| crystal | symmetry | case | method | remark | result | observed |
|---|---|---|---|---|---|---|
| cubic TiCo4Ni | F-43m, cubic | - | PBEsol+DMFT | - | max. long-lived d moment (PM state) 0.563 Bohr magnetons; max. d-shell μ_inst 1.619 Bohr magnetons; mass enhancement factor 2.003 | - |
| orthorhombic ZrNbMo2Si2 | Pmn21, orthorhombic | - | GGA-PBEsol | without LO-TO splitting | highest phonon wavenumber at q = 0 (without LO–TO splitting) 440 1/cm | - |
| orthorhombic Ti5In | Cmmm, orthorhombic | -0.75% uniaxial strain parallel to [010] | r²SCAN | - | cell parameter a 4.168 angstrom; b 12.45 angstrom; cell length c 4.123 angstrom; ρ 5.496 g/cc; mean nearest-neighbour (NN) spacing 2.872 angstrom; minimum distance from In to its nearest neighbors 2.931 angstrom | - |
| triclinic Pd6CuAuIn2 | P-1, triclinic | +1.6% isotropic strain within the (001) plane | r²SCAN | - | cell parameter a 4.800 angstrom; b 7.759 angstrom; cell length c 9.355 angstrom; ρ 11.68 g/cc; mean nearest-neighbour (NN) spacing 2.705 angstrom; minimum distance from Cu to its nearest neighbors 2.656 angstrom | - |
| cubic TiCu4Cd | F-43m, cubic | - | r²SCAN | - | enthalpy of formation -0.06 eV atom⁻¹ | - |
| hexagonal MoPd5 | P-62m, hexagonal | - | HISS | without LO-TO splitting | highest phonon wavenumber at q = 0 (without LO–TO splitting) 233 1/cm | - |
| monoclinic Cu4ZnAl | C2/m, monoclinic | - | PET-OMAD-S (machine-learned potential) | - | GH 50.03 GPa; polycrystalline Young's modulus (Hill) 133.1 GPa; νH 0.331; polycrystalline P-wave velocity 4.998 km s⁻¹; S-wave velocity of the polycrystalline material 2.514 km s⁻¹; Debye temperature from elastic constants 365.4 K | - |
| monoclinic Mo2As3 | C2/m, monoclinic | - | MS-B86bl | - | electronic DOS in a window of about ±0.2 eV centered on the Fermi energy 0.391 states/eV per atom | - |
| In5GaSe6 | Cm | -1% biaxial strain in the (001) plane | r2SCAN+D3(BJ) | - | V/N 28.3 Å³ per atom | - |
| trigonal Co2Ga3 | P-3m1, trigonal | - | SevenNet-0 (machine-learned potential) | - | V/N 13.7 Å³ per atom | - |
| tetragonal Co3Ni | I4/mmm, tetragonal | +2% uniaxial strain parallel to [110] | SevenNet-0 (machine-learned potential) | - | ΔE vs. the undeformed cell 2.317 meV/atom; axial stress under uniaxial loading (tensile positive) 3.360 GPa | - |
| Cd2Mg4S5Se | P3m1 | +4.5% shear strain between [11-20] and [0001] | HSE06 | - | electron effective mass m* 0.26 m0 | - |
| orthorhombic V2Ni3Pd3 | Fmmm, orthorhombic | at the lattice parameters of V2Pd3Au3 | WC | - | electronic DOS in a window of about ±0.2 eV centered on the Fermi energy 1.588 states/eV per atom; spin polarisation near the Fermi level 89.66 %; max. atomic spin moment ms 1.886 Bohr magnetons | - |
| Fe2Te3 | R-3 | - | GGA-PBEsol | - | lowest zone-center optical phonon frequency (negative if imaginary) 91.55 1/cm | - |
| tetragonal ZnMoO4 (zinc molybdenum oxide) | I41/a, tetragonal | - | WC | doubtful: it includes the strain energy of another functional's geometry | enthalpy of formation -1.74 eV atom⁻¹ | ZnMoO4 (P-1): formation enthalpy -1139.7 kJ/mol |
| monoclinic Ga2ClBr5 | Pm, monoclinic | - | HSE06+D3 | - | calculated minimum direct energy gap 4.780 eV | - |
| tetragonal CoIn3 | P42/mnm, tetragonal | uniaxially strained by +2.25% along [110], zero transverse strain | r²SCAN | - | ΔE vs. the undeformed cell 4.592 meV/atom; axial stress under uniaxial loading (tensile positive) 3.177 GPa | - |
| Ag12Zn3Sn | P4/mmm | - | OFR2 | doubtful: it includes the strain energy of another functional's geometry | enthalpy of formation -0.01 eV atom⁻¹ | - |
| cubic LiNbIrIn | F-43m, cubic | - | GGA-PBEsol | - | enthalpy of formation -0.43 eV atom⁻¹ | - |
| tetragonal RuSn2 | I4/mcm, tetragonal | -2.4% uniaxial strain parallel to [100] | LDA | - | electronic DOS in a window of about ±0.2 eV centered on the Fermi energy 0.616 states/eV per atom | - |
| Ti2Co4IrPt | P4/mmm | - | r2SCAN+rVV10 | doubtful: it includes the strain energy of another functional's geometry | enthalpy of formation -0.39 eV atom⁻¹ | - |
| orthorhombic Pb4GaTaO8 | Cmmm, orthorhombic | at 2 gigapascals | MACE-MPA-0+D3(BJ) (machine-learned potential) | - | V/N 14.4 Å³ per atom | - |
| trigonal Ge4SiC | P3m1, trigonal | - | SG4 | - | electronic DOS in a window of about ±0.2 eV centered on the Fermi energy 0.177 states/eV per atom | - |
| BeTe | F-43m | +1.6% biaxial strain in the (111) plane | HSE06 | - | calculated minimum direct energy gap 4.308 eV; direction-averaged hole mass mh (harmonic mean) 0.287 m0; ΔE vs. the undeformed cell 5.057 meV/atom; mean in-plane stress (negative in compression) 2.211 GPa | unstrained BeTe (F-43m): smallest direct gap 4.2 eV |
| tetragonal La5CoSn | P4/mmm, tetragonal | -1.2% isotropic strain within the (001) plane | r²SCAN | - | strain along the (001) plane normal 1.328 % | - |
| cubic RaCaScSbO6 | F-43m, cubic | - | r²SCAN | - | V/N 13.6 Å³ per atom | - |
| MgIn2SiSn2 | Ibam | - | LDA | - | electronic DOS in a window of about ±0.4 eV centered on the Fermi energy 0.382 states/eV per atom | - |
| orthorhombic RuCrSb2 | Pmc21, orthorhombic | - | SevenNet-0 (machine-learned potential) | - | enthalpy of formation -0.05 eV atom⁻¹ | - |
| tetragonal In4Ga2P3As3 | P-4m2, tetragonal | - | LAK | - | calculated E_gap 1.17 eV | - |
| orthorhombic V6Cu3Ag | Amm2, orthorhombic | ε_biax = +2% in the (100) plane, all other strains zero | GGA-PBEsol | - | calculated E_gap 0.00 eV | - |
| tetragonal TaNi4Al5 | P4/mmm, tetragonal | +1% isotropic strain within the (001) plane | rMS-RPBEl | - | electronic DOS in a window of about ±0.2 eV centered on the Fermi energy 0.412 states/eV per atom; ΔE vs. the undeformed cell 1.369 meV/atom; mean in-plane stress (negative in compression) 2.109 GPa | - |
| cubic ScAgZnAl | F-43m, cubic | - | LDA | - | calculated E_gap 0.00 eV | - |